Calculated properties

With r²SCAN+rVV10, we obtain for a free-standing (001) film of 4 cation layers cut from polar orthorhombic (Pca21) HfO2 (polar axis c, 1×2 cell, with 1 × (O²⁻ added on the positive face and O²⁻ taken off on the negative face) per 52 Å² cell) (remark: not checked against measurements; it may have no barrier to the lower form; only metastable) a mean M–(μ_2-O) bond distance on the face with positive bound charge of 1.98 angstrom, an average net atomic charge (Bader) of oxygen with 2 cation neighbors at the polarization's positive face of -1.26 e, a mean M–(μ_3-O) bond distance on the face with positive bound charge of 2.06 angstrom, an average net atomic charge (Bader) of oxygen with 3 cation neighbors at the polarization's positive face of -1.27 e, a mean M–(μ_4-O) bond distance on the face with positive bound charge of 2.23 angstrom and an average net atomic charge (Bader) of oxygen with 4 cation neighbors at the polarization's positive face of -1.37 e. Calculations on a K_{i}-Ge_{Si} pair in α-quartz SiO2 (space group P3221) (charge 0, spin 1/2, about C1 symmetry, nucleus: O with 1 Si at 1.60 Å, 1 Ge at 1.83 Å and 1 K at 2.88 Å, 1.83 Å from the atom with the most spin) with HSE06 (remark: this charge is never the stable one) yield a ¹⁷O A_iso of -19.4 MHz, an axial component of the ¹⁷O hyperfine tensor, (A∥ − A_iso)/2 of -3.98 MHz, a CQ(¹⁷O) of -5.73 MHz, a quadrupole asymmetry parameter of 0.59, a Voronoi spin population of the atom of 0.022 electrons and a s contribution to the site's PAW-sphere spin magnetisation of 0.002 electrons. With r²SCAN on r²SCAN+rVV10 geometries, we obtain for γ-InSe in space group R3m with Cl on 2% of its Se sites, N(Cl) = 3.4×10²⁰ cm⁻³ (bulk layered crystal, periodic array of neutral dopants, site beside 3 In (in its layer's upper half, along z), at the undoped r2SCAN+rVV10 lattice) (remark: not checked against measurements) a shift of the Fermi level relative to the conduction band edge due to spin-orbit coupling (rigid-band undoped host, same electron count) of -0.003 eV. Calculations on the bound He–vacancy pair, with the vacancy on the O site, in tetragonal IrO2 (space group P42/mnm) (He adjacent to 5 O and 2 Ir) with r2SCAN yield a partial charge on helium from Bader analysis of -0.06 e and a Bader atomic volume of helium of 4.4 Å^3. Calculations on a Si_{C}-Mg_{Si} pair in 4H-SiC (4H polytype, charge 0, on the Si site with 4 C at 1.88 to 1.89 Å and the C site with 4 Si at 1.89 Å, atom: Si with 3 Si at 2.20 Å and 1 Mg at 2.44 Å, part of the defect) with r²SCAN ΔSCF (remark: such values missed their lab check; the frozen core may make Si's shifts 10 to 20% too large; less sure, as charge may have moved towards the hole) yield a Si 2p binding energy minus its site-averaged value in the defect-free lattice of -1.83 eV and a core-hole screening component of the Si 2p XPS chemical shift with respect to the mean over silicon sites in the defect-free crystal of -0.83 eV. Calculations on Si at the Σ13 (431)[-111] symmetric tilt grain boundary in fcc Cu (one solute atom per 0.98 nm²) with r2SCAN (remark: only its sign was checked against measurements) yield a Rice-Wang embrittlement energy per solute atom, signed negative for embrittlers and positive for cohesion enhancers, solute not redistributed after cleavage of -0.11 eV and a W_sep(segregated) − W_sep(clean), as-cleaved solute position of -0.02 J/m2. With PBEsol, we obtain for Ti diffusion along the Σ9 (114)[1-10] symmetric tilt grain boundary in bcc Mo (remark: the same calculation in r2SCAN missed its lab check) an energy barrier for migration along [1-10] of the pair formed by Ti on a Mo site and a Mo vacancy of 1.64 eV, an energy barrier for migration along [22-1] of the pair formed by Ti on a Mo site and a Mo vacancy of 1.72 eV, a migration energy of the Ti interstitial or interstitialcy along [1-10] of 1.13 eV and a migration energy of the Ti interstitial or interstitialcy along [22-1] of 1.56 eV. Calculations on Pd on C's site in Si2CN4 (space group Aea2) with r2SCAN (remark: this charge state isn't settled) yield a Bader charge on Pd for defect charge state q = +2 of 0.91 e, a Bader charge on Pd for defect charge state q = +1 of 0.88 e, a Bader charge on Pd for defect charge state q = 0 of 0.79 e, a Bader charge on Pd for defect charge state q = -1 of 0.54 e, a Bader charge on Pd for defect charge state q = -2 of 0.42 e and a Bader charge on Pd for defect charge state q = -3 of 0.27 e. Calculations on the reaction Co(CH3COO)2* + 2 H* (on O) → Co vacancy holding 2 H + Co(CH3COO)2(g) at a top Co atom (originally bonded to 5 O) on pristine CoO(100) surface (surface unit cell of 1.42 nm²) with r²SCAN+rVV10 (remark: not checked against measurements; a structure isn't fully relaxed; another spin state is close in energy) yield an energy change on desorption of the etch product of 3.41 eV. Calculations on NH3* → NH2* + H* on Ir(211) precovered with 14.6 F/nm² (1.09 nm² surface supercell) with harmonic transition-state theory on r²SCAN+rVV10//rev-vdW-DF2 (remark: the same calculation in rev-vdW-DF2 missed its lab check on clean surfaces' barriers; the layer has a lower arrangement that the search missed; the barrier may be too high, as the path starts above the reactants' lowest state; the surface itself rearranges; the layer rearranges into a higher form than its reference, and a lower one may exist) yield a log10 of the rate constant of the forward reaction in s⁻¹ at 200 °C of -14.3, a log10 of the rate constant of the forward reaction in s⁻¹ at 300 °C of -9.6, a log10 of the rate constant of the forward reaction in s⁻¹ at 400 °C of -6.2 and a log10 of the probability of reaction per impinging gas molecule at 300 °C, provided the layer does not block it of -4.0. With DD-RSH-CAM, we obtain for the point defect Sr_{Mo} in 2H-MoSe2 (remark: this charge state isn't settled) a nearest-neighbour Sr–Se distance, charge state -3 of 2.78 angstrom and a Sr displacement from the ideal lattice site, charge state -3 of 0.01 angstrom. With DD-PBE0 on HSE06 geometries, we obtain for a Si_{Hf}-N_{O} pair in zircon-type HfSiO4 (charge -2, spin 1/2, about C1 symmetry, nucleus: Hf with 7 O at 2.12 to 2.29 Å and 1 N at 2.15 Å, 3.05 Å from the atom with the most spin) a Voronoi spin population of the atom of 0.003 electrons.